DFT results

Q: What does r2SCAN on r2SCAN+rVV10 geometries give for a Cl atom (bonded to Sn; Cl-Sn 2.33 Å; one of 3 alike) of intact adsorbed SnCl4 on trimethylsilylated α-cristobalite SiO₂(101) (2.4 OSiMe3/nm², 2.4 OH/nm²) (coverage = 0.61/nm2) (remark: one of several forms of this termination)?
A: The Bader atomic charge q(Cl) in the electronic ground state is -0.51 e, the atoms-in-molecules (AIM) charge on Cl with the core vacancy present and its charge counted is 0.11 e, the Bader electron gain ΔN of the adsorbate in response to core ionization (overestimates the transferred charge) is 0.13 and the difference between the highest and lowest initial-state Cl 2p3/2 shifts of like atoms is 0.06 eV.

Q: What does LDA on PBEsol geometries give for molybdenum atoms randomly occupying copper lattice sites in Cu (Fm-3m) (defect-to-lattice-site ratio 2.9:100, initial spin moments aligned parallel) (remark: relaxed without spin)?
A: The N(EF) is 0.36 states/(eV atom).

Q: What does GGA-PBEsol give for Zn diffusion along the Σ7 (321)[-111] symmetric tilt grain boundary in fcc Rh (remark: the same calculation in r2SCAN missed its lab check)?
A: The Zn_Rh–V_Rh pair migration barrier along [-111] is 1.05 eV, the Zn_Rh–V_Rh pair migration barrier along [1-45] is 1.05 eV and the barrier to zinc migration by an interstitial or interstitialcy mechanism along [-111] is 1.69 eV.

Q: What does GGA-PBEsol give for the band of the antisymmetric Si-N stretch of N bonded to Hf and two Si (one mode per cell) at the reacting site after the step N-H* + N-HfCl3* → (N)2HfCl2* + HCl (earlier: HfCl4 binds at N-H and loses Cl as HCl) on (0001) face of beta-Si₃N₄ carrying 6.0 NH₂ sites and 6.0 NH sites per nm² (cell area 1.5 nm²) (remark: not checked against measurements; another conformer than in r2SCAN+rVV10; the product may have lower forms; rough, from few k-points)?
A: The in-plane IR intensity per cell (x + y) is 620 km/mol.